DFT-r2SCAN gives ordered AlAs$_{0.4}$Sb$_{0.6}$ (R3m) (remark: without LO-TO splitting) a highest phonon wavenumber at q = 0 (without LO–TO splitting) of 366 cm⁻¹.
DFT-r2SCAN predicts that Hg3BeSeTe3 (Pmm2) (remark: without LO-TO splitting) has a highest phonon wavenumber at q = 0 (without LO–TO splitting) of 437 cm⁻¹.
DFT-r2SCAN gives ordered Ge$_{0.5}$Si$_{0.5}$C (R3m) (at 5 GPa) (remark: without LO-TO splitting) a highest phonon wavenumber at q = 0 (without LO–TO splitting) of 929 cm⁻¹.
DFT-PBEsol gives ordered In$_{0.25}$Ga$_{0.75}$P$_{0.75}$Sb$_{0.25}$ (R3m) (-0.5% biaxial strain in the (0001) plane) (remark: without LO-TO splitting) a highest phonon wavenumber at q = 0 (without LO–TO splitting) of 360 cm⁻¹.